* GaRhTi (space group P63/mmc, No. 194): PBEsol+SOC average DOS within approximately ±0.2 eV of the Fermi level 0.594 states/eV per atom
* Ga4Ca2Sr (space group Immm, No. 71), +3.6% biaxial strain parallel to (001), zero out-of-plane strain: GGA-PBEsol (remark: doubtful: the k-mesh, or the interpolation on it, may be too coarse; without LO-TO splitting) highest optical phonon frequency at Γ 194 cm^-1
* GeC (space group R-3m), -1% biaxial strain in the (0001) plane: r²SCAN calculated bandgap 0.58 eV
* ZnMg3Ge2O8 (space group R-3m, No. 166): rigid-ion Morse (force field) (remark: without LO-TO splitting) highest optical phonon frequency at Γ 881 cm^-1
* Li2H6PtO6 (space group P-3): r2SCAN+D3(BJ) ΔEf -1.26 eV/atom
* W2Ti2Ge3Si5 (space group P4mm): GGA-PBEsol ΔEf -0.36 eV/atom
* CuKCl2 (space group R-3m, No. 166), +2% (0001) biaxial strain: GGA-PBEsol lowest q = 0 optical phonon frequency ν_opt (minus sign if imaginary) 82.48 cm^-1, direction-averaged optical dielectric constant 2.286, zero-frequency electronic refractive index (directional average) 1.512, birefringence Δn (ne − no) 0.143
* L12 Pt3V: r2SCAN+SOC average DOS within approximately ±0.2 eV of the Fermi level 0.918 states/eV per atom, maximum spin magnetic moment on a single atom 1.681 μ_B, largest magnitude of the atomic orbital moment μL 0.049 μ_B [experimental value: Pt3V (phase not stated): ordered moment = 1 μB (for V, 1.7 K, atomically ordered)]
* SnGdC (space group P4/nmm, No. 129), lattice parameters set to GdSnO values: optB86b-vdW+U total magnetic moment per atom 2.34 μ_B/atom
* TiMo3 (space group P4/mmm): r2SCAN+D3(BJ)-ATM ρλ perpendicular to the c-axis 6.489 10⁻¹⁶ Ω m², ρλ product along [001] 6.149 10⁻¹⁶ Ω m², energy relative to the Immm phase 41.43 meV atom⁻¹
* RuNa2Cl6 (space group R-3, No. 148): r2SCAN+rVV10 maximum spin magnetic moment on a single atom 1.422 μ_B
* CdMgZn2Te4 (space group I-4): PET-OMat-S (machine-learned potential) lowest q = 0 optical phonon frequency ν_opt (minus sign if imaginary) 47.97 cm^-1, mean κ_lat (T = 300 K) 6.425 W/(m K), lattice thermal conductivity perpendicular to the c axis at room temperature 6.729 W/(m K), c-axis component of the lattice thermal conductivity tensor at room temperature 5.817 W/(m K), orientation-averaged phonon thermal conductivity at room temperature for isotopically pure material 6.574 W/(m K)